First-principles data

Calculations on a vanadium-for-hafnium substitution in an isolated 1T-phase HfSe$_2$ monolayer with dielectric-dependent range-separated hybrid r2SCAN (remark: a shallow level, mostly set by the cell's size; depends on the cell's size; such values missed their lab check) yield a charge-state transition level (0/−) referenced to the VBM of 0.54 eV, a charge-state transition level (0/−) under the CBM of 1.51 eV and a Fermi-level position of the 0/-1 charge-state transition, with the vacuum level as zero of -5.95 eV. Calculations on antimony-doped wurtzite AlN (16.7% of cation sites) (fully relaxed, one Al$_{40}$Sb$_8$N$_{48}$ SQS, lowest unconstrained polarization switching pathway found for 48 f.u.) with HSE06 on r2SCAN+rVV10 geometries (remark: not checked against measurements; the saddle is unconfirmed) yield a switching barrier E$_b$ of 39.9 meV per formula unit.